We ran r2SCAN-D4//ωB97X-D3(BJ) on the encounter complex for gas-phase conversion of PtHF5 and AlH3 into PtH2F4 and AlH2F by ligand exchange (2S+1 = 3) (remark: not checked against measurements; a species has a lower, rearranged form; strong spin-orbit coupling is left out) and found that its ΔH(298 K) relative to separated reactants is -371.7 kJ/mol.
We ran r2SCAN on r2SCAN+rVV10 geometries on a surface O atom (bonded to 3 Al; 2.3 Å below the adsorbate-free surface's top heavy atom) beside the adsorbed product of the step O-H* + ZrCp(NMe2)3 → O-Zr(C5H5)(NMe2)2* + HNMe2 on hydroxylated (0001)-oriented α-Al2O3 slab with 5.1 singly coordinated and 5.1 bridging OH groups per nm² (surface coverage 0.73 nm⁻²) (remark: the product may have lower forms) and found that its Bader effective charge of oxygen in the ground state is -1.65 e and its Bader charge of O with the core hole (hole charge included) is -0.93 e.
We ran PBEsol on rescaled r2SCAN geometries (VASP) on Li_i at the (0001) double Shockley stacking fault (2SSF) of type (6,2) in SiC in P6_3mc (4H polytype, Zhdanov notation read towards the Si face, charge state +1) (remark: not checked against measurements; the roomier sites of the hexagonal layers at the fault's edges weren't tried; uncertain by about 0.01 eV from the potential step across the fault) and found that its E_seg to the most favorable site near the polar fault's center, referenced to the side where the guest is lower in energy (negative = binding) is 0.013 eV.
When Pb-doped SrTiO3 perovskite (6 Pb replacing Sr per 8 f.u.) (single quasirandom supercell, fully relaxed at zero pressure, P4mm phase, pseudocubic lattice parameters a ≤ b ≤ c) is calculated with LDA (remark: not checked against measurements), the lattice parameter a is 3.863 Å, the b lattice parameter is 3.863 Å, the c is 3.983 Å, the cell volume divided by the number of formula units is 59.42 Å^3 and the average bond angle at anions shared by neighboring octahedra is 170.1 deg.
When a zirconium–oxygen defect pair (Zr(Y)–O(i)) in C-type Y2O3 (charge +1, on the Y site with 6 O at 2.25 to 2.33 Å, atom: Zr with 7 O at 2.12 to 2.22 Å, part of the defect) is calculated with r²SCAN, the ground-state partial charge on zirconium from Bader analysis is 2.61 e.
We ran r2SCAN with a full core hole on the O atom (of those within 4 Å) whose 1s level changes most at an O vacancy (charge +2) in amorphous InZnO_x (In/Zn = 1/3) (remark: such values missed their lab check; a learned potential made the glass; some sites include a lasting rearrangement of the glass) and found that its mean O K-edge absorption onset over the 8 sites bonded to 4 Zn (cross-section threshold 0.25 Mb, 1 eV broadening, calibrated to the measured ZnO peak) is 531.59 eV, its site-averaged O K-edge XANES centroid (34 sites, range 528–548 eV, broadening 1 eV, aligned to the experimental ZnO peak) is 538.46 eV, its spectral centre of mass of the O K-edge absorption (528 to 548 eV, 1 eV smearing, calibrated using the measured peak of ZnO, minimum among 34 sites) is 537.49 eV, its centroid energy Ec of the O K-edge X-ray absorption spectrum (integration window 528–548 eV, 1 eV broadening, measured ZnO peak as energy calibrant, largest value for 34 sites) is 539.15 eV, its site-to-site scatter of the normalized first moment of the O K-edge absorption spectrum (1σ, 34 sites) is 0.31 eV and its spectral centroid Ec of the O K-edge absorption over 528–548 eV at 1 eV broadening, calibrated using the measured ZnO peak and averaged over the 8 sites with 2 In + 2 Zn coordination is 538.25 eV.
We ran transition-state theory on RPBE with r2SCAN+rVV10's prefactor on a single P adatom on the Cu(110) surface (remark: the same calculation in r2SCAN+rVV10 missed its lab check on barriers) and found that its site-to-site jump frequency per path along the second-easiest direction at 25 °C is 3.4e-12 s⁻¹, its site-to-site jump frequency per path along the second-easiest direction at 100 °C is 2.3e-07 s⁻¹, its site-to-site jump frequency per path along the second-easiest direction at 250 °C is 0.076 s⁻¹ and its site-to-site jump frequency per path along the second-easiest direction at 400 °C is 86 s⁻¹.
When manganese substituting for hafnium (Mn(Hf)) in HfZrO4 in Pc (polar orthorhombic phase, Hf and Zr in alternate (001) planes, charge -1, spin 2, about C1 symmetry, nucleus: Mn with 6 O at 1.93 to 2.44 Å, part of the defect and with the most spin) is calculated with PBEsol on HSE06 geometries (remark: transition-metal guests' couplings missed their lab check; the orbital term is left out, and may be large), the isotropic hyperfine constant a of ⁵⁵Mn is -89.5 MHz and the dipolar part T of the ⁵⁵Mn hyperfine interaction (A∥ = a_iso + 2T) is 28.5 MHz.